RbHg2Br4 (P1, no. 1) by r²SCAN+rVV10 -> energy above the convex hull 65 meV per atom, E_coh 2.08 eV/atom, ρ 5.53 g/cc, formation energy per atom including spin-orbit coupling -0.898 eV/atom
Ba2Sr3LaTe6 (C2/m) by r²SCAN+rVV10 -> N_5d(EF) of Ba in states/(eV·Ba atom) 0.33, N_4d(EF) of Sr in states/(eV·Sr atom) 0.27, N_5d(EF) of La in states/(eV·La atom) 1.17, N_4f(EF) of La in states/(eV·La atom) 0.16, N_5s(EF) of Te in states/(eV·Te atom) 0.001, N_5p(EF) of Te in states/(eV·Te atom) 0.031
TiAs2O7 (P21/c) by r2SCAN -> average Bader volume per Ti atom 6.8 Å³, average Bader volume per As atom 7.7 Å³, average Bader volume per O atom 16.0 Å³
Pb2Pt3O8 (C2/m, no. 12) by HSE06 -> calculated min. direct gap 2.42 eV, calculated band gap with SOC 2.09 eV, calculated smallest direct gap including spin–orbit coupling (SOC) 2.49 eV
Na4IrO5 (P-1, no. 2) by r2SCAN -> cohesive energy with SOC 3.97 eV/atom
ScInSn2 (P4/mmm, no. 123) by r2SCAN -> average Sc Bader charge 1.42 e, average In Bader charge -0.02 e, average Sn Bader charge -0.70 e
Mn3Sn2 (R-3m, no. 166) by r2SCAN (remark: metallic, and in good metals electrons carry most of the heat) -> bulk/shear modulus ratio 1.04, longitudinal sound velocity 3.92 km s⁻¹, S-wave velocity VS 2.55 km s⁻¹, average speed of sound 2.79 km s⁻¹, TD 313 K, glass limit of κ_lat 0.71 W/(m K)
CaGeI4 (C2/m, no. 12) by r²SCAN+rVV10 -> energy above the convex hull 7 meV per atom, E_coh 3.09 eV/atom, ρ 4.53 g/cc, formation energy per atom including spin-orbit coupling -1.055 eV/atom
Sc2SnO2 (I4/mmm, no. 139) by r2SCAN -> main component Vzz of the EFG tensor at O 1.28 ×10²¹ V/m², EFG asymmetry parameter η at the O site 0.00, absolute value of the nuclear quadrupole coupling constant of oxygen 0.793 MHz, highest pure quadrupole resonance frequency of oxygen 0.238 MHz
Sr2MnSnO6 (P4/mmm, no. 123) by HSE06 -> calculated electronic band gap 1.68 eV
RaPuCl6 (R-3, no. 148) by r²SCAN+U -> magnitude of ms(Pu) with SOC 3.68 μ_B, total spin magnetization with SOC 3.84 μB per formula unit
C36H16F10O2 (P-1, no. 2) by r²SCAN+rVV10 -> conduction-band effective mass 1.20 m_e